Simulation summary

Formula; Space group; Case; Theory; Remark; Change in the fault energy per 1% of sites (estimated for a dilute random solution) [mJ/m²]
Pt; Fm-3m; Ga on Pt's site at the coherent twin boundary on (111); r2SCAN; this method missed its lab check; -1.2
Ag; Fm-3m; Zn on Ag's site at the coherent twin boundary on (111); r²SCAN (VASP); this method missed its lab check; -0.5